Simulation summary

With r²SCAN, we obtain for LaPuPd2As2O2 (space group P4mm) a nearest neighbours (Pu–O) of 2.37 Å, a nearest neighbours (La–O) of 2.39 Å and a nearest neighbours (Pd–As) of 2.49 Å.